Calculated properties

* Hf$_3$S$_5$Te (P3m1), +3.6% biaxial strain in the (0001) plane: BEEF-vdW density of states within about 0.2 eV of the Fermi level 0.195 states/eV per atom, energy relative to the unstrained cell 23.81 meV/atom, mean in-plane stress, positive in tension 4.155 GPa
* RbPrSe2 (R-3m), +2.4% biaxial strain in the (10-10) plane: GGA-PBEsol strain normal to the (10-10) plane -1.624 %
* C4H12F4O2Se2Sn2 (P-1), +1.2% uniaxial strain along [100]: r2SCAN+D3(BJ)-ATM volume 11.9 Å³ per atom
* Pb$_2$MgZnSe$_4$ (Pm), on the lattice of Pb2CdZnSe4: HSE calculated band gap 2.25 eV
* Zr$_4$TiC$_4$ (I4/m): LDA (remark: doubtful: it includes the strain energy of another functional's geometry) formation energy -0.87 eV per atom
* NiAs-type aluminum arsenide (P6$_3$/mmc), +2% biaxial strain in the (0001) plane, other dimensions held: AM05 density of states within about 0.2 eV of the Fermi level 0.199 states/eV per atom, mean Fermi velocity 7.043 10⁵ m/s, energy relative to the unstrained cell 8.104 meV/atom, mean in-plane stress, positive in tension 3.620 GPa
* Tl2MnF4 (I4/mmm): WC hole mass (harmonic mean over directions) 1.157 m_e, largest spin moment on one atom 4.550 μB
* Na$_2$FeGeS$_4$ (C2), spins parallel: GGA-PBEsol volume 22.3 Å³ per atom
* PbZn$_2$O$_3$ (Immm), at 2.5 GPa: HSE lattice constant a 3.348 Å, lattice constant b 4.236 Å, lattice constant c 10.50 Å, density 8.607 g/cm³, mean distance to the nearest neighbour 2.115 Å, shortest distance from Zn to its first shell of neighbours 1.976 Å
* LiBiO$_2$ (P2$_1$/m): PBE0 calculated band gap 4.18 eV
* HfPtGe (Pnma), on the lattice of WPtGe: r²SCAN bulk modulus 285 GPa
* RuTi$_2$O$_6$ (P312), +1.5% biaxial strain in the (0001) plane, other dimensions held: GGA-PBEsol magnetic moment 0.22 μB per atom
* VReSe$_2$Te$_2$ (P-6m2): LDA magnetic moment 0.09 μB per atom
* TaPd$_2$Ni (I4/mmm): PET-OMat-S (machine-learned potential) formation energy -0.41 eV per atom
* MnSe (P-3m1), -1% biaxial strain in the (0001) plane: rev-vdW-DF2 largest spin moment on one atom 3.572 μB, median energy of the optical transitions 2.865 eV, energy relative to the unstrained cell 1.022 meV/atom, mean in-plane stress, positive in tension -0.696 GPa
* ZrNi$_4$Zn$_2$Ge (P4/mmm): AM05 density of states within about 0.2 eV of the Fermi level 0.581 states/eV per atom
* titanium orthosilicate (Cmmm): HSE formation energy -2.91 eV per atom
* LaAlSe$_2$ (Cm), at 1.5 GPa: r2SCAN0 (remark: doubtful) calculated band gap 1.61 eV
* Fe$_2$PdMn$_6$ (C2/m): GGA-PBEsol (remark: not the ground state; doubtful) magnetic moment 0.18 μB per atom
* Ti$_5$Ru$_6$ (Immm), +1% biaxial strain in the (100) plane: GGA-PBEsol density of states within about 0.4 eV of the Fermi level 0.706 states/eV per atom, energy relative to the unstrained cell 2.551 meV/atom, mean in-plane stress, positive in tension 3.087 GPa
* Na$_3$SF (Pm-3m): DSH calculated band gap 4.76 eV
* Y$_2$NiZnO$_6$ (R-3): r²SCAN volume 10.7 Å³ per atom
* C$_{28}$H$_{22}$O$_2$S$_4$ (P2$_1$/c), at 0.5 GPa: HSE06+D3(BJ) (remark: doubtful: the cell isn't fully relaxed; without LO-TO splitting) highest zone-center phonon 3272 cm⁻¹
* Ag2CdSnSTe3 (P1): MS-B86bl (remark: doubtful: it includes the strain energy of another functional's geometry) energy relative to the Cm order with 67% unlike pairs -3.935 meV/atom